[r²SCAN] YAgS2 in C2/m, (110) surface, 11.5 Å film: electron affinity = 3.05 eV
[PBEsol+SOC] FeIrGa in P-62m, (10-10) slab, 4.1-Å-thick slab: work function = 4.87 eV
[r²SCAN] Mg2Au3Bi in P4/mmm, (101) slab, 6.3-Å-thick slab (remark: doubtful): density of states within about 0.2 eV of the Fermi level = 0.388 states/eV per atom
[r²SCAN] Zr2Sn in P4/nmm, (100) slab, 8.1-Å-thick slab: surface energy = 1.77 J/m²
[HSE06+D3] LaPtI in P-3m1: volume = 32.7 Å³ per atom
[PET-OMat-S (machine-learned potential)] Sn3Ge5Se2Te6 in Cm, neutral antisite Se on the Sn sublattice (SeSn) (site 1 of 3), pure-element reservoirs, 48-atom supercell: formation energy = 1.10 eV
[r2SCAN+rVV10] Au5In2Sb2 in P-3m1: density of states within about 0.2 eV of the Fermi level = 0.407 states/eV per atom
[r²SCAN] Sn4GeS5Se5, neutral vacancy on the S sublattice (VS) (site 1 of 5) in a sheet, 30-atom supercell (remark: doubtful: the moment doesn't fit the electron count, so bands are partly filled on this k-mesh): computed gap between filled and empty levels = 0.000 eV
[PBEsol] Mg3Pt4Cd in Fmmm: density of states within about 0.4 eV of the Fermi level = 0.246 states/eV per atom
[HSE06] CsMgTlF4 in I4mm, neutral antisite Tl on the Cs sublattice (TlCs), 35-atom supercell: computed widest gap near the Fermi level = 5.422 eV, computed gap between filled and empty levels = 5.422 eV
[MACE-MPA-0 (machine-learned potential)] Sr3NiAg in C2/m: volume = 35.5 Å³ per atom
[r2SCAN+SOC] Ru2CuAl3 in P4/nmm, neutral vacancy on the Al sublattice (VAl) (8-fold site), 24-atom supercell: density of states within about 0.4 eV of the Fermi level = 0.362 states/eV per atom
[N12] Zr4Ru in I4/m, neutral antisite Ru on the Zr sublattice (RuZr), 25-atom supercell: density of states within about 0.4 eV of the Fermi level = 1.067 states/eV per atom
[LDA] Au5AgGa in P4/mmm, neutral Au vacancy (12-fold site), 28-atom cell, from the pure elements (remark: doubtful: it includes the strain energy of another functional's geometry): formation energy = 1.50 eV
[rMS-RPBEl] Ti4AuC2As in P-6m2, Li substituting for Au, 1 in 4: density of states within about 0.4 eV of the Fermi level = 0.634 states/eV per atom
[vdW-DF] K2MnI5 in I4mm, (100) slab, 4.2-Å-thick slab: largest spin moment on one atom = 3.967 μB